Calculated properties

Within r2SCANh, a neutral S-on-Te antisite (site 2 of 3) in Zn6SSe2Te3 in Cm (24-atom cell) is found to have a calculated widest band gap in the vicinity of the Fermi level of 1.560 eV and a calculated energy of the lowest unoccupied state relative to the highest occupied state of 1.560 eV.
Within DD-RSH-CAM, Ba substituting for Sr in SrCaZnP2 in Cmc21 (1 in 6) is found to have a calculated widest band gap in the vicinity of the Fermi level of 1.569 eV and a calculated energy of the lowest unoccupied state relative to the highest occupied state of 1.569 eV.